Q: What does DFT (r2SCAN) give for Gd2Zr2O5Se2 in I4/mmm?
A: The 2p-projected electron count per O site in the occupied bands is 4.9, the oxygen 2p band centre (filled states only, valence band top at zero) is -4.27 eV, the 4p-projected electron count per Se site in the occupied bands is 4.7 and the selenium 4p band centre (filled states only, valence band top at zero) is -1.76 eV.

Q: What does r2SCAN+U give for monoclinic CoLi₄SiO₆ in C2, No. 5?
A: The distance between the nearest silicon and oxygen atoms is 1.78 angstrom, the distance between the nearest cobalt and oxygen atoms is 1.84 angstrom and the distance between the nearest lithium and oxygen atoms is 1.97 angstrom.